Simulation summary

GGA-PBEsol gives Tl$_3$SbO$_3$ (No. 160) an elastic constant C44 of -1.40 GPa.

r²SCAN predicts that Ta$_5$NbN$_3$ (No. 8) (+2% (001) biaxial strain) has a density of states within about 0.2 eV of the Fermi level of 0.322 states/eV per atom and a mean in-plane stress, positive in tension of 9.681 GPa.

GFN1-xTB (tight binding) predicts that a sheet of NbSSe (-1.5% uniaxial strain in its plane, at right angles to a shortest lattice vector) has a density of states within about 0.2 eV of the Fermi level of 1.524 states/eV per atom, an energy relative to the unstrained cell of 0.789 meV/atom and a uniaxial stress, positive in tension of -0.574 N/m.

rigid-ion Morse (force field) gives Li8ZrO6 (R-3) a volume of 9.1 Å³ per atom.

PET-OMAD-S (machine-learned potential) gives HfMoSi4 (Cmme) (remark: without LO-TO splitting) a top optical phonon of 365 cm⁻¹.

bond-order (force field) predicts that wurtzite CdSe (P63mc) (+2.25% shear strain between [11-20] and [1-100]) (remark: without LO-TO splitting) has a top optical phonon of 229 cm⁻¹.

GFN1-xTB (tight binding) gives Pb$_4$Te$_3$Se (No. 221) (+1% uniaxial strain parallel to [110]) a volume of 29.3 Å³ per atom.

PET-OMat-S (machine-learned potential) predicts that cubic perovskite strontium cobaltite (-1.6% (001) biaxial strain) has an energy relative to the unstrained cell of 2.561 meV/atom and a mean in-plane stress, positive in tension of -2.407 GPa.

GGA-PBEsol predicts that bcc Fe (Im-3m) (-1.2% uniaxial strain along [001]) has a density of states within about 0.2 eV of the Fermi level of 0.951 states/eV per atom, a mean Fermi velocity of 4.176 10⁵ m/s, a spin polarisation near the Fermi level of 44.20 %, a largest spin moment on one atom of 2.081 μB, an energy relative to the unstrained cell of 1.293 meV/atom and a uniaxial stress, positive in tension of -2.911 GPa. In the lab, unstrained Fe (Im-3m) shows an ordered moment of 2.2 μB (for Fe, polarized neutron diffraction).

PBE+U predicts that V$_7$SbO$_{12}$ (No. 12) has an energy of formation of -2.25 eV per atom.

GFN1-xTB (tight binding) predicts that a free-standing 2D crystal of Zr$_4$SSe$_7$ (biaxially strained in plane by +1.5%) has an energy relative to the unstrained cell of 3.718 meV/atom and a mean in-plane stress, positive in tension of 0.887 N/m.

GGA-PBE gives BaPbSn$_2$O$_6$ (No. 38) a hole mass (harmonic mean over directions) of 1.411 m_e.